At the PET-OMat-S (machine-learned potential) level, orthorhombic LaSb$_2$ (Cmce, no. 64) ((001)-plane biaxial strain: +2.4%) shows an elastic strain energy of 11.54 meV per atom and a mean in-plane stress σ$_∥$ (positive = tensile) of 2.352 GPa.
According to PBE+D3, Sb2Se2Te (R3m) (+2% biaxial strain in the (0001) plane, other dimensions held) has an elastic strain energy of 7.115 meV per atom and a mean in-plane stress σ$_∥$ (positive = tensile) of 1.923 GPa.
According to PET-OMAD-S (machine-learned potential), orthorhombic AlIn$_3$N$_3$Sb (Pmm2, no. 25) has a lowest optical phonon frequency at Γ (imaginary shown as negative) of 72.08 cm-1.
At the PBE level, monoclinic Ga$_2$InYO$_6$ (Cm, no. 8) (-2.4% [100] uniaxial strain) shows a longest Ga–X distance (X = first-shell neighbor) of 2.182 Å and a mean ε$_{trans}$ of 0.675 %.
At the PET-OMAD-S (machine-learned potential) level, Si6C5Ge (Cm) (+2.4% biaxial strain in the (001) plane, other dimensions held) shows an elastic strain energy of 17.90 meV per atom and a mean in-plane stress σ$_∥$ (positive = tensile) of 9.709 GPa.
At the LDA level, 1T-HfSe2 (P-3m1) shows an elastic stiffness constant C$_{44}$ of 15.34 GPa.
At the PET-OMat-S (machine-learned potential) level, trigonal Nb$_2$CN (P$\bar{3}$m1, no. 164) ((0001) biaxial strain, ε$_∥$ = +2%, ε$_⊥$ = 0) (remark: without LO-TO splitting) shows a highest Γ-point phonon frequency of 656 cm-1.
At the PBE level, orthorhombic Sn$_2$Cu$_3$Ag$_3$ (Pmm2, no. 25) ((001) biaxial strain, ε$_∥$ = -1.5%, ε$_⊥$ = 0) shows a density of states within about 0.2 eV of the Fermi energy of 0.263 states/eV per atom.